Simulation summary

Zn₅Al₂S₈(310) surface (#119) by r2SCAN+rVV10 (remark: perhaps lowered by a distortion) → surface energy 0.88 J/m²
Ag₂HgSiS₄(230) surface (#31) by r2SCAN+rVV10 (remark: perhaps lowered by a distortion) → surface energy 0.38 J/m²
P₂Se₅(041) surface (#14) by r2SCAN+rVV10 → surface energy 0.19 J/m²
Fe2CoGa (F-43m), (210) surface by DFT-r2SCAN → surface energy 2.11 J/m²
TiNbAlC (P-3m1), (10-10) surface by DFT-r2SCAN → surface energy 2.14 J/m²
Li4MgPd6Ag4Si16 (F-43m), (331) surface by DFT-r2SCAN → surface energy 1.02 J/m²
Ta₅GaSn₂(321) surface (#140) by DFT-r2SCAN → surface energy 1.98 J/m²
Zn₂Sn₂Sb₃P(110) surface (#5) by DFT-r2SCAN (remark: may be polar) → surface energy 0.59 J/m²
Ir₂Si₃(0001) surface (#194) by DFT-r2SCAN → surface energy 1.45 J/m²
Ta₃S₄(11-20) surface (#176) by r2SCAN+rVV10 → surface energy 1.13 J/m²
SrAl2O4 (P21/c), (110) surface by DFT-r2SCAN → surface energy 1.46 J/m²
BiInTa₂O₈(010) surface (#2) by r2SCAN+rVV10 → surface energy 1.09 J/m²
ScCoNiSi₃(118) surface (#139), non-spin-polarized by DFT-r2SCAN → surface energy 1.98 J/m²
BaCuO2(O2) (P-1), (100) surface by r2SCAN+U → surface energy 0.40 J/m²
Hf₂CuGe₄(111) surface (#63) by DFT (LDA) → surface energy 1.76 J/m²
PbSnTe2 (R-3m), (10-17) surface by r2SCAN+rVV10 → surface energy 0.38 J/m²
Hg₂ZnS₃(101) surface (#9) by DFT-r2SCAN → surface energy 0.33 J/m²
chalcopyrite ZnGeAs₂(211) surface by DFT-r2SCAN → surface energy 0.77 J/m²
Zn₂GeSiN₄(102) surface (#4) by DFT-r2SCAN → surface energy 1.98 J/m²
Cu₂ZnGeTe₄(001) surface (#121) by DFT-r2SCAN → surface energy 0.38 J/m²
Zr2Co2Pb (P4/mbm), (111) surface by DFT-r2SCAN → surface energy 1.66 J/m²
Cr₃N₂(01-12) surface (#167) by DFT-r2SCAN → surface energy 1.67 J/m²
ZrTa₂N(001) surface (#129) by DFT-r2SCAN → surface energy 1.90 J/m²
Ca₂Mn₃O₈(110) surface (#12) by r2SCAN+U → surface energy 1.20 J/m²
GaVO4 (C2/m), (010) surface by r2SCAN+U → surface energy 0.57 J/m²
TiIr3Al2 (P4/mmm), (110) surface by DFT-r2SCAN → surface energy 2.51 J/m²
Ca3WO6 (P21/c), (010) surface by DFT-r2SCAN → surface energy 1.13 J/m²
Mg₃Ga₂S₆(11-23) surface (#146) by r2SCAN+rVV10 → surface energy 0.64 J/m²
Rh₆In₂Si(110) surface (#225) by DFT-r2SCAN → surface energy 1.60 J/m²
Na₆GaGe₂(110) surface (#12) by r2SCAN+rVV10 (remark: perhaps lowered by a distortion) → surface energy 0.21 J/m²
HgAsP(0001) surface (#160) by r2SCAN+rVV10 → surface energy 0.22 J/m²
NaIn2Ga (Pnma), (010) surface by r2SCAN+rVV10 → surface energy 0.58 J/m²